DFT results

r²SCAN+rVV10 predicts that a (101)-oriented surface of chalcopyrite-ordered GaSb0.5As0.5 (outermost layer a half layer of Sb, subsurface Ga, from the bulk band edges) has a conduction band minimum below the vacuum level of 3.86 eV.
HSE06 gives a (100)-oriented surface of Ag2SiS3 in P21/c, #14 (outermost layer Ag, subsurface S, from the bulk band edges) a conduction band minimum below the vacuum level of 3.61 eV.
r2SCAN gives the (010) surface of PdP2O6 in Pmna (ending in half a plane of Pd over 2 O, from the bulk band edges) a conduction band minimum below the vacuum level of 5.08 eV.
r2SCAN predicts that the (100) surface of Ru2SeS3 in P21 (ending in 2 S over Ru, from the bulk band edges) has a conduction band minimum below the vacuum level of 4.72 eV.
HSE06 gives a (10-1)-oriented surface of CsDyMo2O8 in P2/c, #13 (outermost layer a half layer of O, subsurface O, from the bulk band edges) (remark: 4f levels left out) a conduction band minimum below the vacuum level of 3.49 eV.
HSE06 gives a (10-1)-oriented surface of Bi2InS4Cl in C2/m, #12 (outermost layer S, subsurface S and Bi, from the bulk band edges) a conduction band minimum below the vacuum level of 4.76 eV.
HSE06 predicts that a (111)-oriented surface of Li4GeO4 in Cmcm, #63 (outermost layer Li, subsurface O and 2 Li, from the bulk band edges) has a conduction band minimum below the vacuum level of -0.23 eV.
r2SCAN gives a (100)-oriented surface of orthorhombic Bi2SiO5 in Cmc21, #36 (outermost layer a half layer of O, subsurface Bi, from the bulk band edges) a conduction band minimum below the vacuum level of 0.66 eV.
HSE06 predicts that a (110)-oriented surface of ordered Mg0.75Hg0.25S in P-43m, #215 (outermost layer Mg2S2, subsurface MgHgS2, from the bulk band edges) has a conduction band minimum below the vacuum level of 3.84 eV.
r²SCAN+rVV10 gives the (100) surface of Ba3Sb2O in Pbam (ending in O over Ba, from the bulk band edges) a conduction band minimum below the vacuum level of 1.26 eV.
HSE06 gives a (110)-oriented surface of AgTeO2(NO3) in Pbcn, #60 (outermost layer Ag, subsurface 2 O, from the bulk band edges) a conduction band minimum below the vacuum level of 3.66 eV.
r2SCAN predicts that a (0001)-oriented surface of ScInS2 in R-3m, #166 (outermost layer a half layer of In, subsurface S, from the bulk band edges) has a conduction band minimum below the vacuum level of 3.54 eV.
r²SCAN+rVV10 gives a (010)-oriented surface of ScInS3 in Cmc21, #36 (outermost layer S, subsurface InS, from the bulk band edges) a conduction band minimum below the vacuum level of 4.53 eV.
HSE06 predicts that a (11-3)-oriented surface of Y2AlCrO6 in P21/c, #14 (outermost layer O, subsurface 3 O, from the bulk band edges) has a conduction band minimum below the vacuum level of 1.74 eV.
r2SCAN gives the (100) surface of perovskite YTiO3 in Pnma (ending in 2 O over Y, from the bulk band edges) a conduction band minimum below the vacuum level of 3.03 eV.
HSE06 predicts that a (010)-oriented surface of C2H2AgClN2S2 in P212121, #19 (outermost layer H, subsurface S, N and C, from the bulk band edges) has a conduction band minimum below the vacuum level of 2.63 eV.